Q: What does DFT (PBEsol) give for monoclinic C1 K2 La2 O12 Si3 (Pm, No. 6)?
A: The average volume per atom is 15.3 Å^3/atom.

Task: estimate the HSE06 hybrid DFT result for a neutral Te vacancy (next to 1 Cd and 3 Zn) in CdZnTe2 (P3m1) (36-atom cell).
Answer: computed largest E_g near the Fermi energy 1.730 eV and computed E_LUMO − E_HOMO 1.730 eV

Q: What does DFT (PBE) give for L12 Ni3Ga?
A: The average volume per atom is 11.5 Å^3/atom.

Task: estimate the r2SCAN0 result for Ru on the Ga site (site 1 of 2) in monoclinic Al1 Ga2 In2 P5 (Cm, No. 8) (1/6 substitution) (remark: doubtful: the k-points may have missed a band edge, or a crossing of bands).
Answer: computed E_LUMO − E_HOMO 0.000 eV

Task: estimate the AM05 result for a neutral As vacancy (site 1 of 2) in trigonal As2 B3 Sb1 (P3m1, No. 156) (24-atom cell, chemical potentials of the pure elements) (remark: doubtful: it includes the strain energy of another functional's geometry).
Answer: ΔE_f 4.58 eV

Task: estimate the HSE06@PBE result for the (010) facet of orthorhombic niobium pentoxide (Pmmn, No. 59) (film 19.3 angstroms in thickness).
Answer: ionization potential (IP) 7.02 eV
Experimentally, Nb2O5 (phase not stated) has an ionisation energy of 7.79 eV.

Task: estimate the LDA (VWN) result for the (100) surface of FeB-type HfSi (Pnma) (10.3 Å film).
Answer: computed band gap E_g 0.00 eV

Task: estimate the vdW-DF-cx result for the (010) facet of orthorhombic Pt3 Sc2 Si2 (Pbam, No. 55) (film 4.4 angstroms in thickness).
Answer: mean density of states in a window of roughly ±0.2 eV centred on E_F 0.599 states/eV per atom

Q: What does MACE-MPA-0 (machine-learned potential) give for the (100) surface of In5P3Bi2 (I-4m2) (6.6 Å film)?
A: The surface energy σ is 0.37 J/m².

Q: What does DFT (PBEsol) give for the (10-10) facet of hexagonal tin carbide (P6_3mc, No. 186) (H-passivated thin film, t = 6.2 Å)?
A: The γ (relative to bulk and molecular H2) is -0.172 J/m².

Q: What does SevenNet-l3i5 (machine-learned potential) give for the (010) facet of monoclinic Bi1 K2 Sb1 Te4 (C2/m, No. 12) (film 8.9 angstroms in thickness)?
A: The surface energy σ is 0.16 J/m².

Task: estimate the DFT (PBEsol) result for Au on the Co site in cubic Co4 Mo1 Ta1 (F-43m, No. 216) (1/16 substitution).
Answer: cell parameter a 6.644 Å, ⟨d_NN⟩ (dopant site, 6-fold coordination) 2.454 Å and lattice volume change on a per-atom basis 2.958 %